Simulation summary

| compound | symmetry | case | method | remark | result |
|---|---|---|---|---|---|
| nitrided SiO2 on the polar faces of 4H-SiC | - | C atom (bonded to 4 Si at 1.88 to 1.98 Å; 2.3 Å from the defect's centre; 1.2 Å into the 4H-SiC from the interface at the Si face (0001) of 4H-SiC) at interstitial H (charge -1; 2.5 Å into the 4H-SiC from the interface at the Si face (0001) of 4H-SiC) in a stack | r2SCAN ΔSCF on HSE06 geometries | atoms' shifts narrowly missed their lab check; one small model of the interface | core-level C 1s binding-energy shift (relative to the same atom without the defect) -0.65 eV |
| (001)-oriented anatase TiO2 after surface hydroxylation (4.7 × 10¹⁴ terminal OH groups/cm²) | - | C atom (bonded to 3 H and In; one of 3 alike) of intact adsorbed InMe3, coverage 0.78 per nm² | r2SCAN ΔSCF on r2SCAN+rVV10 geometries | not checked against measurements; the real surface's full reconstruction is left out | core-level C 1s binding-energy shift (relative to C bonded to 3 H and In in gaseous InMe3) -0.85 eV; initial-state part of the C 1s shift (relative to C bonded to 3 H and In in gaseous InMe3) 0.18 eV; final-state (screening) part of the C 1s shift (relative to C bonded to 3 H and In in gaseous InMe3) -1.03 eV |
| adsorbate-free β-Si3N4(0001) | - | C atom (in C3H7O; bonded to 3 H and C; C-C 1.51 Å) of reacted iPrOH (split into C3H7O (on Si) and H (on N)), coverage 0.67 per nm² | r2SCAN ΔSCF on r2SCAN+rVV10 geometries | not checked against measurements; the surface is metastable, as it has a lower form; other products may be lower | core-level C 1s binding-energy shift (relative to C bonded to 3 H and C in gaseous iPrOH, a mean over 2 such atoms) -1.19 eV; initial-state part of the C 1s shift (relative to C bonded to 3 H and C in gaseous iPrOH, a mean over 2 such atoms) -0.02 eV; final-state (screening) part of the C 1s shift (relative to C bonded to 3 H and C in gaseous iPrOH, a mean over 2 such atoms) -1.17 eV |
| 0.5 ML O(3-fold hollow)/W(110)-(2×1) | - | C atom (in C3H9Si; bonded to 3 H and Si; one of 3 alike) of reacted SiMe3Cl (split into C3H9Si (on O) and Cl (on W)), coverage 0.88 per nm² | r2SCAN ΔSCF on r2SCAN+rVV10 geometries | not checked against measurements; other products may be lower | core-level C 1s binding-energy shift (relative to C bonded to 3 H and Si in gaseous SiMe3Cl, after adding the adsorbate-free surface's work function) -0.95 eV; initial-state part of the C 1s shift (relative to C bonded to 3 H and Si in gaseous SiMe3Cl, after adding the adsorbate-free surface's work function) 0.71 eV; final-state (screening) part of the C 1s shift (relative to C bonded to 3 H and Si in gaseous SiMe3Cl, after adding the adsorbate-free surface's work function) -1.66 eV |
| pristine (010) facet of Pnma NiSi (smallest lattice constant b) | - | C atom (bonded to O and Ni, and to Si of the surface) of intact adsorbed Ni(CO)4, coverage 0.89 per nm² | PBEsol ΔSCF on r2SCAN+rVV10 geometries | not checked against measurements; the thin slab distorts; the surface is metastable, as it has a lower form; partly dissociated, with a bond stretched by over 18%; at best metastable, as a reacted form is lower | core-level C 1s binding-energy shift (relative to C bonded to O and Ni in gaseous Ni(CO)4, after adding the adsorbate-free surface's work function) -3.59 eV |
| amorphous SiO2 with 4.1 OH per nm² | - | C atom (in a molecule with no bond to the surface; bonded to H, 2 C and Hf; one of 10 alike) of intact adsorbed HfCp2Cl2, coverage 0.69 per nm² | PBEsol ΔSCF on r2SCAN+rVV10 geometries | not checked against measurements; one small patch, and a learned potential made the glass; the surface is metastable, as it has a lower form | core-level C 1s binding-energy shift (relative to C bonded to H, 2 C and Hf in gaseous HfCp2Cl2) -0.50 eV |
| amorphous Al2O3 with 7.2 F per nm² | - | C atom (bonded to 3 H and Pt; one of 3 alike) of intact adsorbed Pt(MeCp)Me3, coverage 0.90 per nm² | HSE06 ΔSCF on r2SCAN+rVV10 geometries | not checked against measurements; one small patch, and a learned potential made the glass; the surface is metastable, as it has a lower form | core-level C 1s binding-energy shift (relative to C bonded to 3 H and Pt in gaseous Pt(MeCp)Me3) 0.76 eV |
| hydroxylated wurtzite ZnO(10-10) with 3.0 on-top OH, 3.0 μ-OH and 3.0 H2O per square nanometre | - | C atom (in C6H18N3Sn; bonded to 3 H and N; one of 6 alike) of the adsorbed product of the step O-H* + Sn(NMe2)4 → O-Sn(NMe2)3* + HNMe2, coverage 0.75 per nm² | PBEsol ΔSCF on r2SCAN+rVV10 geometries | not checked against measurements; the product may have lower forms | core-level C 1s binding-energy shift (relative to C bonded to 3 H and N in gaseous Sn(NMe2)4) -0.81 eV |
| clean monoclinic HfO2(-111) slab | - | C atom (in C3H9Si; bonded to 3 H and Si; one of 3 alike) of reacted SiMe3(NHSiMe3) (split into C3H9Si (on O) and C3H10NSi (on Hf)), coverage 0.76 per nm² | HSE06 ΔSCF on r2SCAN+rVV10 geometries | not checked against measurements; other products may be lower | core-level C 1s binding-energy shift (relative to C bonded to 3 H and Si in gaseous SiMe3(NHSiMe3)) -0.04 eV |
| clean RuAl(110) surface | - | C atom (in C12H13Ru; bonded to H and 2 C, and to 2 Ru of the surface) of reacted (benzene)(1,3-cyclohexadiene)ruthenium (split into C12H13Ru (on Al and Ru) and H (on Ru)), coverage 1.00 per nm² | r2SCAN ΔSCF on r2SCAN+rVV10 geometries | not checked against measurements; other products may be lower | core-level C 1s binding-energy shift (relative to C bonded to H, 2 C and Ru in gaseous Ru(C6H6)(chd), a mean over 6 such atoms, after adding the adsorbate-free surface's work function) -0.88 eV; initial-state part of the C 1s shift (relative to C bonded to H, 2 C and Ru in gaseous Ru(C6H6)(chd), a mean over 6 such atoms, after adding the adsorbate-free surface's work function) 1.88 eV; final-state (screening) part of the C 1s shift (relative to C bonded to H, 2 C and Ru in gaseous Ru(C6H6)(chd), a mean over 6 such atoms, after adding the adsorbate-free surface's work function) -2.76 eV |
| bare Ge(100), with buckled dimers (p(2×2)) | - | C atom (bonded to 3 H and Si; one of 3 alike) of intact adsorbed SiMe3(OMe), coverage 0.78 per nm² | r2SCAN ΔSCF on r2SCAN+rVV10 geometries | not checked against measurements | core-level C 1s binding-energy shift (relative to C bonded to 3 H and Si in gaseous SiMe3(OMe)) -0.50 eV; initial-state part of the C 1s shift (relative to C bonded to 3 H and Si in gaseous SiMe3(OMe)) 1.08 eV; final-state (screening) part of the C 1s shift (relative to C bonded to 3 H and Si in gaseous SiMe3(OMe)) -1.58 eV |
| pristine Ru(0001) | - | C atom (in C8H8O2Ru; bonded to H, 2 C and Ru; one of 4 alike) of reacted tricarbonyl(1,3-cyclohexadiene)ruthenium (split into C8H8O2Ru (on Ru) and CO (on Ru)), coverage 0.99 per nm² | RPBE ΔSCF on r2SCAN+rVV10 geometries | not checked against measurements; other products may be lower; a charge-transfer final state, so the main line may lie higher | core-level C 1s binding-energy shift (relative to C bonded to H, 2 C and Ru in gaseous Ru(chd)(CO)3, a mean over 4 such atoms, after adding the adsorbate-free surface's work function) -1.53 eV |
| hydroxylated monoclinic ZrO2 (-111) facet with 4.5 μ-OH groups per nm² | - | C atom (bonded to 3 H and N; C-N 1.45 Å; one of 9 alike) of intact adsorbed Ta(NMe2)5, coverage 0.75 per nm² | r2SCAN ΔSCF on r2SCAN+rVV10 geometries | not checked against measurements; at best metastable, as a reacted form is lower; a bond of the surface opens | core-level C 1s binding-energy shift (relative to C bonded to 3 H and N in gaseous Ta(NMe2)5) -1.09 eV; initial-state part of the C 1s shift (relative to C bonded to 3 H and N in gaseous Ta(NMe2)5) -0.20 eV; final-state (screening) part of the C 1s shift (relative to C bonded to 3 H and N in gaseous Ta(NMe2)5) -0.89 eV |
| Ir(111), with a quarter layer of O in fcc hollows (2×2) | - | C atom (bonded to 3 H and N; C-N 1.48 Å; one of 2 alike) of intact adsorbed AlH3(NMe3), coverage 0.98 per nm² | PBEsol ΔSCF on r2SCAN+rVV10 geometries | not checked against measurements; at best metastable, as a reacted form is lower | core-level C 1s binding-energy shift (relative to C bonded to 3 H and N in gaseous AlH3(NMe3), after adding the adsorbate-free surface's work function) -1.51 eV |
| clean MgO(100) surface | - | C atom (bonded to 3 H and N; one of 4 alike) of intact adsorbed SiMe2(NMe2)2, coverage 0.71 per nm² | HSE06 ΔSCF on r2SCAN+rVV10 geometries | not checked against measurements | core-level C 1s binding-energy shift (relative to C bonded to 3 H and N in gaseous SiMe2(NMe2)2) -0.35 eV |
| bare cubic TaN(100), distorted | - | C atom (bonded to 3 H and C; one of 4 alike) of intact adsorbed Zr(NEtMe)4, coverage 0.65 per nm² | PBEsol ΔSCF on r2SCAN+rVV10 geometries | not checked against measurements; the thin slab distorts; the surface is metastable, as it has a lower form; the slab is probably too thin, so it may be 0.4 eV off; the hole is probably overscreened in this small cell; a charge-transfer final state, so the main line may lie higher | core-level C 1s binding-energy shift (relative to C bonded to 3 H and C in gaseous Zr(NEtMe)4, after adding the adsorbate-free surface's work function) -0.28 eV |
| pristine Mo(110) | - | C atom (bonded to H, 2 C and Ru; one of 4 alike) of intact adsorbed Ru(EtCp)2, coverage 0.89 per nm² | PBEsol ΔSCF on r2SCAN+rVV10 geometries | not checked against measurements; partly dissociated, with a bond stretched by over 18%; a charge-transfer final state, so the main line may lie higher | core-level C 1s binding-energy shift (relative to C bonded to H, 2 C and Ru in gaseous Ru(EtCp)2, a mean over 4 such atoms, after adding the adsorbate-free surface's work function) -0.49 eV |
| C | Fd-3m | Hg on C's site, charge -2, atom: C with 3 C at 1.48 Å and 1 Hg at 1.94 Å, 1.9 Å from the defect | r2SCAN ΔSCF | such values missed their lab check; one k-point can split like atoms by about 0.3 eV | core-level C 1s binding-energy shift (relative to the perfect crystal) -4.15 eV; initial-state part of the C 1s shift (relative to the perfect crystal) -3.93 eV; final-state (screening) part of the C 1s shift (relative to the perfect crystal) -0.22 eV |